interstitial H in non-crystalline SnO2, Δμ = 0 relative to ½H2, E_F = CBM, sample 6 with 156 atoms / DFT (r2SCAN) (remark: a learned potential made the glass; not checked against measurements) / formation energy at the most stable site (charge +1) -2.10 eV / formation energy at the most stable site (charge -1, counting only the hydride at -1) 0.60 eV / formation energy at the most stable site (charge -1, as a hydroxyl beside two trapped electrons) -0.70 eV